Simulation summary

HISS + one-dimensional multiphonon theory with HSE06 coupling predicts that a Mg_Al-H_i pair in α-aluminium oxide (space group R-3c) (M_tot = 0 μ_B at q = 0, M_tot = 1 μ_B at q = -1, metastable state at q = 0) (remark: one charge is never the lowest (negative U); one vibration describes it poorly; from an extrapolated curve; such values missed their lab check badly, and real capture can be far faster) has a direct multiphonon capture cross-section at 300 K (electron capture at charge 0) of 2.6e-19 cm².

HSE06 + one-dimensional multiphonon theory gives a vanadium-for-zinc substitution in wurtzite zinc(II) oxide (net spin moment: 0 μB for charge +3, 1 μB for charge +2) (remark: other routes probably dominate; depends on where the coupling is taken; such values missed their lab check badly, and real capture can be far faster) a direct multiphonon capture cross-section at 300 K (electron capture at charge +3) of 1.9e-18 cm², a direct multiphonon capture cross-section at 150 K (electron capture at charge +3) of 1.9e-18 cm², a direct multiphonon capture cross-section at 450 K (electron capture at charge +3) of 2.2e-18 cm², a direct multiphonon capture coefficient at 300 K (electron capture at charge +3) of 4.5e-11 cm³/s and an activation energy of the capture cross-section near 300 K (electron capture at charge +3) of 0.01 eV.

r²SCAN + one-dimensional multiphonon theory with HSE06 coupling gives a C_Si-Cl_C pair in 4H-silicon carbide (on the hexagonal site of C and the quasi-cubic site of Si, magnetic moment 0 μB at charge +3 and 1 μB at charge +2, metastable configuration at charge +2) (remark: from an extrapolated curve; other routes probably dominate; such values missed their lab check badly, and real capture can be far faster) a direct multiphonon capture cross-section at 300 K (electron capture at charge +3) of 3.7e-24 cm².

r²SCAN + one-dimensional multiphonon theory with HSE06 coupling gives a V_N-H_i pair in β-silicon nitride (space group P6_3/m) (N site with Si coordination number 3 and average bond distance 1.74 Å, supercell moment 0 μB for charge 0, 1 μB for charge -1, metastable atomic arrangement for charge 0) (remark: one charge is never the lowest (negative U); other routes probably dominate; such values missed their lab check badly, and real capture can be far faster) a direct multiphonon capture cross-section at 300 K (hole capture at charge -1) of 3.4e-20 cm².

DD-r²SCAN + one-dimensional multiphonon theory with HSE06 coupling predicts that a N_O-H_i pair in cubic indium sesquioxide (M_tot = 1 μ_B at q = +1, M_tot = 0 μ_B at q = 0, metastable state at q = 0) (remark: one charge is never the lowest (negative U); the host also self-traps holes; such values missed their lab check badly, and real capture can be far faster) has a direct multiphonon capture cross-section at 300 K (hole capture at charge 0) of 6e-20 cm².

DD-r²SCAN + one-dimensional multiphonon theory with HSE06 coupling gives the Cu_Ga defect in zinc-blende gallium(III) arsenide (space group F-43m) (net spin moment: 2 μB for charge 0, 1 μB for charge -1) (remark: from an extrapolated curve; such values missed their lab check badly, and real capture can be far faster) a direct multiphonon capture cross-section at 300 K (hole capture at charge -1) of 2.1e-15 cm².

DD-r²SCAN + one-dimensional multiphonon theory with HSE06 coupling gives the Ag_Ga defect in CuAu-type In0.5Ga0.5As (net spin moment: 0 μB for charge 0, 1 μB for charge -1) (remark: the spin is unsure; other routes probably dominate; depends on where the coupling is taken; such values missed their lab check badly, and real capture can be far faster) a direct multiphonon capture cross-section at 300 K (hole capture at charge -1) of 2.2e-17 cm².

HISS + one-dimensional multiphonon theory with HSE06 coupling predicts that the Y_Al defect in wurtzite aluminum nitride (net spin moment: 1 μB for charge +1, 0 μB for charge 0) (remark: such values missed their lab check badly, and real capture can be far faster) has a direct multiphonon capture cross-section at 300 K (hole capture at charge 0) of 3.5e-16 cm².

HSE06 + one-dimensional multiphonon theory gives a V_In-H_i pair in IGZO (InGaZnO4) (space group P2/m) (ordered-cation cell, In site, coordination number 6 (O), d_avg = 2.19 Å, M = 1 μB (q = +1), M = 0 μB (q = 0)) (remark: one charge is never the lowest (negative U); such values missed their lab check badly, and real capture can be far faster) a direct multiphonon capture cross-section at 300 K (electron capture at charge +1) of 3.8e-14 cm², a direct multiphonon capture cross-section at 150 K (electron capture at charge +1) of 9.1e-14 cm², a direct multiphonon capture cross-section at 450 K (electron capture at charge +1) of 2.2e-14 cm², a direct multiphonon capture coefficient at 300 K (electron capture at charge +1) of 9e-07 cm³/s and an activation energy of the capture cross-section near 300 K (electron capture at charge +1) of -0.03 eV.

r²SCAN + one-dimensional multiphonon theory with HSE06 coupling predicts that the Os_Sn defect in rutile stannic oxide (net spin moment: 3 μB for charge +1, 2 μB for charge 0) (remark: other routes probably dominate; such values missed their lab check badly, and real capture can be far faster) has a direct multiphonon capture cross-section at 300 K (hole capture at charge 0) of 4.9e-20 cm².

r²SCAN + one-dimensional multiphonon theory with HSE06 coupling gives a Se_Si-Sn_Si pair in diamond cubic silicon (space group Fd-3m) (net spin moment: 0 μB for charge +2, 1 μB for charge +1) (remark: other routes probably dominate; such values missed their lab check badly, and real capture can be far faster) a direct multiphonon capture cross-section at 300 K (hole capture at charge +1) of 2.1e-21 cm².

HISS + one-dimensional multiphonon theory with HSE06 coupling gives the V_Zn defect in zinc-blende ZnSe (space group F-43m) (net spin moment: 1 μB for charge -1, 0 μB for charge -2) (remark: from an extrapolated curve; other routes probably dominate; such values missed their lab check badly, and real capture can be far faster) a direct multiphonon capture cross-section at 300 K (hole capture at charge -2) of 2.6e-15 cm².

HISS + one-dimensional multiphonon theory with HSE06 coupling gives a vanadium-for-boron substitution in c-boron nitride (net spin moment: 1 μB for charge +1, 2 μB for charge 0) (remark: other routes probably dominate; depends on where the coupling is taken; such values missed their lab check badly, and real capture can be far faster) a direct multiphonon capture cross-section at 300 K (hole capture at charge 0) of 7.4e-24 cm².

r²SCAN + one-dimensional multiphonon theory with HSE06 coupling predicts that the Ge_Y defect in bixbyite yttrium(III) oxide (Y site type: 6 × O at mean 2.28 Å, spin polarization 0 μB at q = +1 and 1 μB at q = 0) (remark: one charge is never the lowest (negative U); the carrier changes its orbital on the way; one vibration describes it poorly; from an extrapolated curve; near or past the s-wave limit, so it only shows fast capture; such values missed their lab check badly, and real capture can be far faster) has a direct multiphonon capture cross-section at 300 K (electron capture at charge +1) of 1.3e-13 cm².

DD-r²SCAN + one-dimensional multiphonon theory with HSE06 coupling gives a Sc_Hf-V_O pair in ordered Hf0.5Zr0.5O2 (space group Pc) (2Hf+2Zr-coordinated O site (mean 2.19 Å), net spin polarization 1 μB in the -2 charge state and 0 μB in the -3 charge state, -3 state taken in its metastable configuration) (remark: the pair isn't bound at some charges; such values missed their lab check badly, and real capture can be far faster) a direct multiphonon capture cross-section at 300 K (electron capture at charge -2) of 1.4e-18 cm².

r²SCAN + one-dimensional multiphonon theory with HSE06 coupling gives Cu on In's site in zinc-blende InP (space group F-43m) (net spin 2 μB at charge 0 and 1 μB at charge -1) (remark: from an extrapolated curve; such values missed their lab check badly, and real capture can be far faster) a direct multiphonon capture cross-section at 300 K (hole capture at charge -1) of 1.7e-14 cm².

r²SCAN + one-dimensional multiphonon theory with HSE06 coupling gives the H_i defect in cubic boron arsenide (M_tot = 1 μ_B at q = 0, M_tot = 0 μ_B at q = -1, metastable state at q = 0) (remark: such values missed their lab check badly, and real capture can be far faster) a direct multiphonon capture cross-section at 300 K (electron capture at charge 0) of 8.9e-18 cm².

HSE06 + one-dimensional multiphonon theory gives Li on Ga's site next to O on N's site in wurtzite GaN (space group P63mc) (net spin 2 μB at charge +1 and 1 μB at charge 0) (remark: the carrier changes its orbital on the way; from an extrapolated curve; such values missed their lab check badly, and real capture can be far faster) a direct multiphonon capture cross-section at 300 K (hole capture at charge 0) of 1.2e-16 cm², a direct multiphonon capture cross-section at 150 K (hole capture at charge 0) of 7.3e-17 cm², a direct multiphonon capture cross-section at 450 K (hole capture at charge 0) of 1.7e-16 cm², a direct multiphonon capture coefficient at 300 K (hole capture at charge 0) of 1.2e-09 cm³/s and an activation energy of the capture cross-section near 300 K (hole capture at charge 0) of 0.02 eV.

r²SCAN + one-dimensional multiphonon theory with HSE06 coupling gives the Mn_Ti defect in tetragonal strontium titanium oxide (net spin moment: 3 μB for charge 0, 4 μB for charge -1) (remark: depends on the cell's size; may include a distortion of the host itself; other routes probably dominate; such values missed their lab check badly, and real capture can be far faster) a direct multiphonon capture cross-section at 300 K (hole capture at charge -1) of 4.8e-18 cm².

HSE06 + one-dimensional multiphonon theory predicts that Pb on Zr's site in monoclinic ZrO2 (space group P21/c) (net spin 1 μB at charge -1 and 0 μB at charge -2) (remark: one charge is never the lowest (negative U); the host also self-traps holes; other routes probably dominate; depends on where the coupling is taken; such values missed their lab check badly, and real capture can be far faster) has a direct multiphonon capture cross-section at 300 K (hole capture at charge -2) of 1.8e-23 cm², a direct multiphonon capture cross-section at 150 K (hole capture at charge -2) of 6e-24 cm², a direct multiphonon capture cross-section at 450 K (hole capture at charge -2) of 1.2e-22 cm², a direct multiphonon capture coefficient at 300 K (hole capture at charge -2) of 1.1e-16 cm³/s and an activation energy of the capture cross-section near 300 K (hole capture at charge -2) of 0.09 eV.

HSE06 + one-dimensional multiphonon theory predicts that a V_Ga-H_i pair in monoclinic gallia (Ga site with O coordination number 4 and average bond distance 1.84 Å, supercell moment 1 μB for charge +1, 2 μB for charge 0, metastable atomic arrangement for charge +1) (remark: may be a broken-symmetry spin state; one charge is never the lowest (negative U); the spin is unsure; the carrier's state changes on the way, so the curve is extrapolated; from an extrapolated curve; other routes probably dominate; such values missed their lab check badly, and real capture can be far faster) has a direct multiphonon capture cross-section at 300 K (electron capture at charge +1) of 8.9e-24 cm², a direct multiphonon capture cross-section at 450 K (electron capture at charge +1) of 1.6e-22 cm², a direct multiphonon capture coefficient at 300 K (electron capture at charge +1) of 2e-16 cm³/s and an activation energy of the capture cross-section near 300 K (electron capture at charge +1) of 0.15 eV.

r²SCAN + one-dimensional multiphonon theory with HSE06 coupling gives the Y_Ca defect in calcium fluoride (CaF2) (space group Fm-3m) (net spin moment: 0 μB for charge +1, 1 μB for charge 0) (remark: one charge is never the lowest (negative U); from an extrapolated curve; other routes probably dominate; such values missed their lab check badly, and real capture can be far faster) a direct multiphonon capture cross-section at 300 K (electron capture at charge +1) of 1.3e-15 cm².

HSE06 + one-dimensional multiphonon theory gives Co on La's site in hexagonal La2O3 (space group P-3m1) (net spin 2 μB at charge -2 and 1 μB at charge -3) (remark: it has rearranged away from the named sites; a lower electronic state was found; a real capture probably passes through an excited state; other routes probably dominate; such values missed their lab check badly, and real capture can be far faster) a direct multiphonon capture cross-section at 300 K (electron capture at charge -2) of 2.4e-21 cm², a direct multiphonon capture cross-section at 150 K (electron capture at charge -2) of 2.8e-23 cm², a direct multiphonon capture cross-section at 450 K (electron capture at charge -2) of 1.7e-20 cm², a direct multiphonon capture coefficient at 300 K (electron capture at charge -2) of 2.8e-14 cm³/s and an activation energy of the capture cross-section near 300 K (electron capture at charge -2) of 0.14 eV.

DD-r²SCAN + one-dimensional multiphonon theory with HSE06 coupling predicts that the V_O defect in wurtzite beryllia (net spin moment: 0 μB for charge 0, 1 μB for charge -1) (remark: one charge is never the lowest (negative U); the carrier changes its orbital on the way; from an extrapolated curve; such values missed their lab check badly, and real capture can be far faster) has a direct multiphonon capture cross-section at 300 K (electron capture at charge 0) of 9.6e-17 cm².